First-principles data

crystal, space group, system, theory, remark, isotropic ²⁷Al HFCC [MHz], ²⁷Al dipolar hyperfine coupling b (A_∥ = a_iso + 2b) [MHz]
wurtzite AlN, P63mc, "pair made of Ca at the Al position and C at the N position, charge +1, spin 1/2, about Cs symmetry, nucleus: Al with 4 N at 1.86 to 1.94 Å, 1.94 Å from the atom with the most spin", DD-PBE0 on HSE06 geometries, this charge is never the stable one; the isotropic part lacks core polarization, -22.0, 0.94
alpha-Al2O3, R-3c, "pair made of Y at the Al position and F at the O position, charge 0, spin 1/2, about C1 symmetry, nucleus: Al with 6 O at 1.85 to 1.98 Å, 5.41 Å from the atom with the most spin", DD-PBE0 on HSE06 geometries, this charge is never the stable one; the isotropic part lacks core polarization, 21.0, 1.16